compound	symmetry	functional	remark	result	measured
orthorhombic PdNa2Se2	Cmc21, no. 36	r2SCAN meta-GGA	without LO-TO splitting	highest zone-center phonon frequency 237 cm⁻¹	-
orthorhombic GeSe	-	rev-vdW-DF2	-	formation energy -0.25 eV per atom	formation enthalpy = -50.3 kJ/mol (298.15 K)